First-principles data

orthorhombic Hf₂FeCo₂ (space group Immm) was studied in r²SCAN, where its density of states at the Fermi level with spin-orbit coupling equals 0.79 per eV per atom and its atomization energy per atom with SOC equals 5.42 eV per atom.